Calculated properties

At the DFT-PBEsol level, tetragonal HgSiTe4Tl2 in I-42m, no. 121 shows an atomic volume of 30 A^3/atom. According to DFT-r2SCAN, monoclinic AsBiPSn4 in P2_1/m, no. 11 has an atomic volume of 27 A^3/atom. At the r²SCAN+rVV10 level, orthorhombic GaInPSb in Pmm2, no. 25 shows an atomic volume of 27 A^3/atom. According to DFT-PBEsol, monoclinic KRbS4Sb2 in C2, no. 5 has an atomic volume of 30 A^3/atom. At the HSE06+D3 level, Hf4ZrTiS2Se10 in P1 shows an atomic volume of 25 A^3/atom. According to PET-MAD-S 1.6 (machine-learned potential), tetragonal Nb4Se4Ta in I4/m, no. 87 has an atomic volume of 19 A^3/atom. According to DFT-PBEsol, Ba4Sn2Bi5 in P2/m has an atomic volume of 37 A^3/atom. According to DFT-PBEsol, rhombohedral Po2RbSc in R-3m, no. 166 (remark: doubtful: it relaxed to a cell whose proportions differ from the given one's by over 8%) has an atomic volume of 35 A^3/atom.